When Nb$_{3}$Ru$_{4}$Ti (I4/mmm) is calculated with HISS, the electronic density of states near the Fermi level (within about 0.2 eV) is 0.611 states/eV per atom, the arithmetic mean of the Voigt and Reuss shear moduli is 107.6 GPa, the isotropic Young's modulus in the Voigt–Reuss–Hill (VRH) scheme is 284.7 GPa, the C11 is 419.3 GPa, the C12 is 201.3 GPa and the C13 is 201.9 GPa.